Calculated properties

baddeleyite-type HfO₂, W_Hf–Mg_Hf pair, charge -2, spin 1, about C1 symmetry, nucleus: W with 7 O at 1.96 to 2.22 Å, part of the defect and with the most spin / PBEsol on HSE06 geometries (remark: transition-metal guests' couplings missed their lab check; much of the isotropic part may be the PAW potential's error; the PAW potential made test molecules' isotropic parts too large; the orbital term is left out, and may be large; the isotropic part lacks core polarization) / isotropic ¹⁸³W hyperfine coupling a: -106 MHz
ordered Hf₀.₅Zr₀.₅O₂ in Pc, W_Hf–C_O pair, polar orthorhombic phase, Hf and Zr in alternate (001) planes, charge -1, spin 1/2, on the O site with 1 Hf and 2 Zr at a mean 2.11 Å, about C1 symmetry, nucleus: W with 1 C at 1.79 Å and 5 O at 2.02 to 2.35 Å, part of the defect and with the most spin / HSE06 hybrid DFT (remark: transition-metal guests' couplings missed their lab check; much of the isotropic part may be the PAW potential's error; the PAW potential made test molecules' isotropic parts too large; the orbital term is left out, and may be large; the isotropic part lacks core polarization; in a test radical the isotropic part was over 25% off the all-electron value) / isotropic ¹⁸³W hyperfine coupling a: -180 MHz